DFT results

NV⁻ in 3C-SiC with cap Ge and side Sn and back Sn at (0, +2, +2)% strain by r2SCAN energies of spin-polarised determinants => energy of the S = 0 state relative to the S = 1 state 0.13 eV